Simulation summary

formula & symmetry & case & theory & dominant Raman peak position (HSE06, 100–450 cm⁻¹ window) [cm-1] & HSE06 Raman efficiency of the most intense line between 100 and 450 cm⁻¹ [10⁻⁹ per cm and steradian] & sum of HSE06 scattering efficiencies of all Raman peaks from 100 to 450 cm⁻¹ excluding longitudinal optical phonons [10⁻⁹ per cm and steradian] & area of the dominant Raman band in the 100–450 cm⁻¹ window normalised to the whole-spectrum area, from the HSE06 hybrid functional [%] & maximum phonon frequency ω_max at Γ (HSE06, no NAC) [cm-1] \\
\hline
Ga7AlN8 & P3m1 & window: 100 450 & HSE06 hybrid DFT & 145 & 5.7 & 12.8 & 5 & 725 \\